Calculated properties

| crystal | space group | system | functional | remark | ³³S hfcc a_iso [MHz] | anisotropic ³³S hyperfine parameter b (A∥ = a + 2b) [MHz] |
|---|---|---|---|---|---|---|
| monoclinic hafnium oxide | P21/c | S(O)–W(Hf) pair, charge 0, spin 1, on the O site with 3 Hf at a mean 2.08 Å, about C1 symmetry, nucleus: S with 1 W at 2.28 Å and 2 Hf at 2.39 to 2.53 Å, part of the defect, 2.28 Å from the atom with the most spin | DD-PBE0 on HSE06 geometries | the isotropic part lacks core polarization | -5.32 | -1.43 |
| α-quartz silica | P3221 | Hf(Si)–S(O) pair, charge +1, spin 1/2, about C1 symmetry, nucleus: S with 1 Si at 2.13 Å and 1 Hf at 2.74 Å, part of the defect and with the most spin | PBEsol on HSE06 geometries | the isotropic part lacks core polarization | 18.3 | 78.1 |
| aluminum nitride | - | Li(Al)–S(N) pair, charge +1, spin 1, about Cs symmetry, nucleus: S with 3 Al at 2.22 to 2.25 Å and 1 Li at 2.27 Å, part of the defect, 3.03 Å from the atom with the most spin | DD-PBE0 on HSE06 geometries | the isotropic part lacks core polarization | 26.1 | 4.64 |